HgAsP (Cm) by r²SCAN+rVV10 => Vzz at the Hg nucleus -67.5 ×10²¹ V/m², Hg-site field-gradient asymmetry parameter 0.16, magnitude of the Hg quadrupole coupling constant 631 MHz, highest pure quadrupole resonance frequency of mercury 317 MHz
tetragonal CoPtTi2 (P4/mmm) by DFT (r2SCAN) => Vzz at the Co nucleus 0.17 ×10²¹ V/m², Co-site field-gradient asymmetry parameter 0.00
tetragonal Au2YZn4 (P4_2/mnm) by DFT (r2SCAN) => Vzz at the Au nucleus 19.6 ×10²¹ V/m², Au-site field-gradient asymmetry parameter 0.55, magnitude of the Au quadrupole coupling constant 260 MHz, highest pure quadrupole resonance frequency of gold 136 MHz
tetragonal CuLa6Mg (I4/mmm) by DFT (r2SCAN) => Vzz at the Mg nucleus -0.62 ×10²¹ V/m², magnitude of the Mg quadrupole coupling constant 2.99 MHz, highest pure quadrupole resonance frequency of magnesium 0.897 MHz, Vzz at the Cu nucleus -0.29 ×10²¹ V/m², magnitude of the Cu quadrupole coupling constant 1.56 MHz, highest pure quadrupole resonance frequency of copper 0.779 MHz
orthorhombic Ag2AuGa (Pnma) by DFT (r2SCAN) => Vzz at the Au nucleus 20.4 ×10²¹ V/m², Au-site field-gradient asymmetry parameter 0.26, magnitude of the Au quadrupole coupling constant 270 MHz, highest pure quadrupole resonance frequency of gold 136 MHz
tetragonal C2CaIrRu (I-4m2) by DFT (r2SCAN) => Vzz at the Ir nucleus 30.2 ×10²¹ V/m², Ir-site field-gradient asymmetry parameter 0.00, magnitude of the Ir quadrupole coupling constant 595 MHz, highest pure quadrupole resonance frequency of iridium 298 MHz
RhIr2Pt (Pmm2) by DFT (r2SCAN) => Vzz at the Rh nucleus 0.06 ×10²¹ V/m², Rh-site field-gradient asymmetry parameter 0.48, Vzz at the Pt nucleus 2.06 ×10²¹ V/m², Pt-site field-gradient asymmetry parameter 0.06
tetragonal AgAu6Pt (P4/mmm) by DFT (r2SCAN) => Vzz at the Pt nucleus 1.39 ×10²¹ V/m², Pt-site field-gradient asymmetry parameter 0.00
ScTi3Ir4 (P4/mmm) by DFT (r2SCAN) => Vzz at the Ir nucleus 6.11 ×10²¹ V/m², Ir-site field-gradient asymmetry parameter 0.78
BaPb2HgF8 (Pmmm) by DFT (r2SCAN) => Vzz at the Hg nucleus 8.21 ×10²¹ V/m², Hg-site field-gradient asymmetry parameter 0.31, magnitude of the Hg quadrupole coupling constant 76.9 MHz, highest pure quadrupole resonance frequency of mercury 39.1 MHz
tetragonal CoCr4Ir3 (I4/mmm) by DFT (r2SCAN) => Vzz at the Cr nucleus -0.94 ×10²¹ V/m², Co-site field-gradient asymmetry parameter 0.38
HfZr2IrAu2Al3 (Amm2) by DFT (r2SCAN) => Vzz at the Ir nucleus -13.3 ×10²¹ V/m², Ir-site field-gradient asymmetry parameter 0.06, magnitude of the Ir quadrupole coupling constant 263 MHz, highest pure quadrupole resonance frequency of iridium 132 MHz
monoclinic Ce2MnNa3S6 (C2/m) by DFT (r2SCAN) => Vzz at the Mn nucleus 0.72 ×10²¹ V/m², Mn-site field-gradient asymmetry parameter 0.25, magnitude of the Mn quadrupole coupling constant 5.73 MHz, highest pure quadrupole resonance frequency of manganese 1.70 MHz
monoclinic Ag3Au2Mg4 (C2/m) by DFT (r2SCAN) => Vzz at the Au nucleus -3.08 ×10²¹ V/m², Au-site field-gradient asymmetry parameter 0.32, magnitude of the Au quadrupole coupling constant 40.7 MHz, highest pure quadrupole resonance frequency of gold 20.7 MHz
Hf2ZrIr2In3 (Amm2) by DFT (r2SCAN) => Vzz at the Hf nucleus 29.5 ×10²¹ V/m², magnitude of the Hf quadrupole coupling constant 2403 MHz, highest pure quadrupole resonance frequency of hafnium 511 MHz
monoclinic Ag2Ga8Ir (C2/m) by DFT (r2SCAN) => Vzz at the Ir nucleus -9.61 ×10²¹ V/m², Ir-site field-gradient asymmetry parameter 0.31, magnitude of the Ir quadrupole coupling constant 190 MHz, highest pure quadrupole resonance frequency of iridium 96.3 MHz